Computed values

Compound; Symmetry; System; Method; Remark; Result
CaZn2As2; P-3m1; Co on Zn's site, in the growth that favours it most; r²SCAN with HSE06 band edges; -; "formation energy (charge 0, Fermi level at VBM) 0.37 eV; formation energy (charge -1, Fermi level at VBM) 0.88 eV; formation energy (charge -2, Fermi level at VBM) 2.50 eV; formation energy (charge -3, Fermi level at VBM) 4.41 eV"
CdCu₂GeSe₃S; Cm; (001)-oriented surface, terminated by half a layer of Cu, with SeS beneath, from the bulk band edges; hybrid DFT (HSE06); -; CBM depth below vacuum 4.4 eV
magnesium carbodiimide; R-3m; (11-20)-oriented surface, MgCN₂-terminated, with MgCN₂ beneath; DFT (r2SCAN); -; computed surface bandgap Eg 4.09 eV
Al₄Sc₂Sr₆O₁₅; C2; Al on the Sc site (Al_Sc); DD-RSH-CAM; -; "ε(+2/0) − Ev 1.96 eV; Ec − ε(+2/0) 5.49 eV; ε(0/-2) − Ev 6.52 eV; Ec − ε(0/-2) 0.93 eV"
sulvanite-type copper tantalum telluride; -; Te-site N (N_Te); r²SCAN+rVV10 with HSE06 band edges; -; "number of unpaired electrons (q = 0) 1; number of unpaired electrons (q = -1) 0.00"
Ni₃Mo₂O₁₁Te; C2/m; (11-1)-oriented surface, O-terminated, with NiO, O and NiO₂ beneath; r²SCAN+U; -; γ_surf 0.7 J m⁻²
ThCr2Si2-type Co₂LaP₂; -; (001)-oriented surface, terminated by half a layer of La, with P beneath; DFT (r2SCAN); -; isotropic part of the surface stress tensor (positive for tension) 1.2 N/m
ZnInGaO4; R3m; W on Zn's site; hybrid DFT (HSE06); -; "ε(+4/+3) − Ev 1.92 eV; Ec − ε(+4/+3) 1.10 eV"
wurtzite beryllium monoxide; P6₃mc; H at an interstitial site (Hᵢ); r²SCAN with HSE06 band edges; -; "ZPL energy for hole capture by the -1 charge state 4.93 eV; relaxation energy E_rel (hole capture, initial charge -1) 2.25 eV; average phonon energy for hole capture in charge state -1 101 meV; Huang–Rhys factor (lower bound) for hole capture in the -1 charge state 22.2; crossing-point barrier for nonradiative multiphonon hole capture by the center in charge state -1 0.80 eV; photoluminescence peak energy for radiative recombination of a valence-band hole with the defect in charge state -1 2.68 eV"
CuBi₂KS₄; Cmc2₁; H at an interstitial site (Hᵢ), in the growth that favours it most; r²SCAN with HSE06 band edges; further charges may be stable; "formation energy (charge +1, Fermi level at VBM) 0.13 eV; formation energy (charge -1, Fermi level at VBM) 3.01 eV"
ZnCdMg₆O₈; P4/mmm; missing Zn atom (v_Zn); r²SCAN with HSE06 band edges; further charges may be stable; "ε(-1/-2) − Ev 0.37 eV; Ec − ε(-1/-2) 2.60 eV"
Rb₂Sb₂Se₃S; P1; H at an interstitial site (Hᵢ), in the growth that favours it most; r²SCAN+rVV10 with HSE06 band edges; -; "formation energy (charge +1, Fermi level at VBM) 0.10 eV; formation energy (charge -1, Fermi level at VBM) 2.50 eV"